Formula, Symmetry, Case, Theory, Remark, Result
Cs3BAs2, C2/c, "(110) surface, 6.7 Å film", r2SCAN, -, E_vac − E_VBM 2.40 eV
ordered WGe0.5Si1.5, Immm, "(010) facet, d_slab = 4.0 Å", LDA, doubtful: it includes the strain energy of another functional's geometry, surface energy per unit area 2.52 J m-2
SrMg4Ge3, P4/mmm, "neutral Mg vacancy, 32-atom cell, from the pure elements", vdW-DF-cx, doubtful: it includes the strain energy of another functional's geometry, defect formation enthalpy ΔH_f 1.06 eV
Al3Nb2Rh, P63/mmc, -, HSE06, -, C44 108.2 GPa; Poisson's ratio (Hill) 0.262; longitudinal sound velocity v_l (polycrystalline) 6.826 km/s; aggregate shear-wave velocity V_S 3.876 km/s; θ_D from elastic constants 517.0 K
Cs2TcBr4I2, I4/mmm, "neutral I vacancy, 36-atom cell, from the pure elements", HSE06, doubtful: it includes the strain energy of another functional's geometry, defect formation enthalpy ΔH_f 0.07 eV
N3Sc2Y, Pmmn, "(100) facet, d_slab = 8.1 Å", HSE06, -, E_vac − E_VBM 3.17 eV
AlCuNb, I4mm, "neutral H(i) defect, cell size N_atoms = 27", LDA, -, electronic density of states near the Fermi level (within about 0.4 eV) 0.395 states/eV per atom
Ge2Hf2Ti, P4/mbm, -, SevenNet-l3i5 (machine-learned potential), -, B_0 132 GPa
AuPd, Pmma, "(100) facet, d_slab = 11.7 Å", PBEsol, -, surface energy per unit area 1.31 J m-2
Ba4CaZn, -, "(101) film, about 8 Å thick (on the ordered crystal's own axes), with Sr for the outermost Ba", PBEsol+D3(BJ), -, electronic density of states near the Fermi level (within about 0.2 eV) 1.622 states/eV per atom
1T-HfTe2, P-3m1, "Ta substituting for Hf, 1 in 9", rVV10, -, substitution energy E_sub 1.76 eV
Nb4AuSiC2, P-6m2, "neutral Si vacancy, 32-atom cell, from the pure elements", HSE06, doubtful: it includes the strain energy of another functional's geometry, defect formation enthalpy ΔH_f 2.00 eV
Al2GaTi3, -, "(100)-oriented slab, ~8 Å thick ({112} of the parent tetragonal lattice)", r2SCAN, -, work function 4.02 eV
In2MnO8Te, Cmmm, "Tl(In) defect, doped with 12.5% thallium", HSE06, -, lattice parameter a 6.571 angstrom; cell length b 6.954 angstrom; c-axis length 6.172 angstrom; mean distance between the dopant and its 6 nearest neighbours 2.199 angstrom; volume change per atom 0.862 %
S3SeTaW, Pm, -, r2SCAN+D3(BJ), -, electronic density of states near the Fermi level (within about 0.4 eV) 0.415 states/eV per atom
Al4Fe8U, C2/m, -, r2SCAN, doubtful, electronic density of states near the Fermi level (within about 0.4 eV) 0.737 states/eV per atom; electron spin polarization in an energy window around E_F -37.94 %; largest atomic spin magnetic moment 2.502 Bohr magnetons